DFT results

At the r2SCAN meta-GGA level, Mo2CdC (R3m) (lattice fixed to that of Mo2GaC) shows a mean distance to the closest neighbouring atom of 2.257 angstrom and an average nearest-neighbor distance at the 13-coordinate Cd site of 2.952 angstrom.
At the DFT (PBEsol) level, Ru9O10 (P-1) shows an average volume per atom of 11 Å^3/atom.
According to DFT-LDA, Pt4Co4Al (I4/mmm) has a calculated band-gap energy of 0.0 eV.
According to r²SCAN-L, Pb7SnSe8 (Fm-3m) (-1% biaxial strain in the (001) plane) has a strain energy per atom of 2.617 meV atom⁻¹ and a half-trace of the in-plane stress tensor (compression negative) of -1.437 GPa.
At the r²SCAN+rVV10 level, VTi3S4Te4 (P3m1) shows an average volume per atom of 23 Å^3/atom.
At the SevenNet-l3i5 (machine-learned potential) level, ZnAl2S2TeSe (P1) shows a formation energy per atom of -0.8 eV/atom.
At the PET-OMat-S (machine-learned potential) level, V5In4 (I4/mmm) shows a shear modulus (VRH average) of 30.89 GPa, a VRH-averaged elastic modulus E of 84.77 GPa, an elastic constant C11 of 149.1 GPa, an elastic constant C12 of 75.81 GPa, an elastic constant C13 of 102.4 GPa and an elastic constant C33 of 137.1 GPa.
At the r2SCAN meta-GGA level, WTi2O6 (C2) shows a DOS near E_F (about ±0.2 eV) of 0.216 states/eV per atom, a spin polarisation near the Fermi level of 71.13 % and a maximum spin magnetic moment on a single atom of 0.851 μ_B.
According to TASK, KSc2NbO6 (R3) (remark: doubtful) has an average electron effective mass of 4.16 m0.
At the HSEsol level, Gd3Pt2AuIn3 (P-62m) (lattice fixed to that of La3Pt2AuIn3) shows a calculated band-gap energy of 0.0 eV.
At the SevenNet-0 (machine-learned potential) level, ordered Hg0.8Zn0.2Se0.4Te0.6 (R3m) (shear strain of +1.5% between the [0001] and [1-100] directions) shows a strain energy per atom of 0.194 meV atom⁻¹ and a shear stress τ of 0.126 GPa.
According to HSE06 hybrid DFT, ordered PbS0.75Se0.25 (Pmm2) has a calculated minimum direct band gap of 1.573 eV.
At the DFT (PBEsol) level, BaSrZnBi2 (Cmc21) shows an average volume per atom of 34 Å^3/atom.
According to PBEsol+SOC, FeIrNiGa (F-43m) has a DOS near E_F (about ±0.2 eV) of 1.065 states/eV per atom, a maximum spin magnetic moment on a single atom of 2.875 μ_B and a maximum on-site orbital magnetic moment (absolute value) of 0.079 μ_B.
According to r2SCAN meta-GGA, Cu2MnHfS4 (Fmm2) has a hole effective mass (harmonic mean over directions) of 1.495 m0, a shear modulus (VRH average) of 18.96 GPa, a VRH-averaged elastic modulus E of 52.46 GPa, a maximum zone-centre vibrational frequency of the computational cell of 374.4 cm^-1, a maximum spin magnetic moment on a single atom of 4.279 μ_B and a Poisson's ratio (Voigt–Reuss–Hill average) of 0.383.
At the DFT (PBEsol) level, Y4AuAsSe2 (P2/m) (-1.6% [010] uniaxial strain) shows a DOS near E_F (about ±0.2 eV) of 0.501 states/eV per atom, a strain energy per atom of 1.681 meV atom⁻¹ and a uniaxial tensile stress (negative in compression) of -1.343 GPa.
According to DFT (PBEsol), MnFe3CoNi (Amm2) has a DOS near E_F (about ±0.2 eV) of 1.484 states/eV per atom, a spin polarisation near the Fermi level of -10.84 % and a maximum spin magnetic moment on a single atom of 2.362 μ_B.
At the r2SCAN meta-GGA level, Co7Ni (P-6m2) shows a crystallographic density D_x of 9.216 g cm⁻³, a mean distance to the closest neighbouring atom of 2.458 angstrom, a unit-cell parameter a of 4.950 angstrom, a c lattice constant of 4.002 angstrom and an average nearest-neighbor distance at the 12-coordinate Ni site of 2.467 angstrom.
At the HSE06 hybrid DFT level, PbSn2Mg2Te5 (I4mm) (+3% strain along [110], no Poisson relaxation) shows a mean distance to the closest neighbouring atom of 2.992 angstrom, a shortest bond length from Pb to its first coordination sphere of 3.141 angstrom and a maximum first-shell bond length around lead of 3.243 angstrom.
According to PET-OMat-S (machine-learned potential), Nb2Ir5Mn (Amm2) has a shear modulus (VRH average) of 146.4 GPa, a VRH-averaged elastic modulus E of 357.0 GPa, a Poisson's ratio (Voigt–Reuss–Hill average) of 0.220, a longitudinal wave velocity of the polycrystalline aggregate of 4.943 km s⁻¹, a polycrystalline transverse sound velocity of 2.963 km s⁻¹ and an elastic-constant Debye temperature T_D of 396.1 K.
At the r²SCAN+rVV10 level, C6H8N2O3 (C2/c) shows a calculated band-gap energy of 3.4 eV.
At the HSE06 hybrid DFT level, ordered K0.5Rb2.5CuBr2 (C2/m) (remark: doubtful) shows a hole effective mass (harmonic mean over directions) of 1.650 m0.
According to r2SCAN meta-GGA, ordered Ba1.5Sr0.5GeO3 (P-3m1) ((10-10) plane strained biaxially by +2%, remaining dimensions unchanged) has a calculated minimum direct band gap of 2.595 eV.
At the AM05 level, BaCa5ZrO8 (Immm) shows a calculated minimum direct band gap of 3.362 eV.
According to rVV10, VBr2Cl (Ama2) has a formation energy per atom of -1.3 eV/atom.
According to rSCAN, AgBi2S3Cl (P2_1/m) (remark: doubtful) has a hole effective mass (harmonic mean over directions) of 0.517 m0.
According to HSE06 hybrid DFT, BaCa4Te3Se2 (Cm) (+2.4% biaxial strain in the (010) plane) has an average volume per atom of 33 Å^3/atom.
At the DFT (PBEsol) level, Mn3ZnGe2 (P6/mmm) shows a compression modulus of 97 GPa.
At the r²SCAN+D3(BJ) level, C6H15Cl3CuN2O (Pna2_1) (pressure: 1.5 GPa) shows a net magnetization of 0.0 Bohr magnetons per atom.
According to r²SCAN+D3(BJ), C6H4ClN3 (P-1) has a maximum first-shell bond length around nitrogen of 1.397 angstrom.
According to r2SCAN meta-GGA, Ta2Ru7Co (P3m1) has a crystallographic density D_x of 13.23 g cm⁻³, a mean distance to the closest neighbouring atom of 2.631 angstrom, a unit-cell parameter a of 2.743 angstrom, a c lattice constant of 21.73 angstrom and an average nearest-neighbor distance at the 12-coordinate Ta site of 2.774 angstrom.
According to r²SCAN+D3(BJ), Ta4NbSe10 (Cm) has an average volume per atom of 22 Å^3/atom.